{"compound": "ZrSn2Se6", "space_group": "C2/m", "system": "sheet, 1 layer", "method": "HSE03", "VBM depth below vacuum [eV]": 6.32}
{"compound": "zinc blende GaN(1 1 0) surface", "system": "d_slab = 11.1 Å", "method": "DFT-LDA", "VBM depth below vacuum [eV]": 6.09, "measured": "GaN (P63mc): ionisation energy 7.5 eV (p-type; sum of electron affinity and band gap)"}
{"compound": "Mg3P2(11-20) surface", "space_group": "P-3m1, #164", "system": "d_slab = 8.3 Å", "method": "GGA-PBE", "VBM depth below vacuum [eV]": 4.35}
{"compound": "Ga2AlAsSb2", "space_group": "P3m1", "system": "(11-20) surface, 6.5 Å film", "method": "revPBE", "VBM depth below vacuum [eV]": 4.66}
{"compound": "chalcopyrite MgSnAs2", "space_group": "I-42d", "system": "(110) surface, 8.7 Å film", "method": "GGA-PBE", "VBM depth below vacuum [eV]": 5.14}
{"compound": "VNa3O4(1 0 0) surface", "space_group": "I-42m, #121", "system": "d_slab = 12.5 Å", "method": "GGA-PBEsol", "VBM depth below vacuum [eV]": 5.42}
{"compound": "GeBi2Se2Te2", "space_group": "R3m, #160", "system": "sheet, 1 ML", "method": "rev-vdW-DF2", "remark": "doubtful", "VBM depth below vacuum [eV]": 4.86}
{"compound": "InGaO3(11-20) surface", "space_group": "R3c, #161", "system": "d_slab = 10.5 Å", "method": "r2SCAN meta-GGA", "VBM depth below vacuum [eV]": 7.23}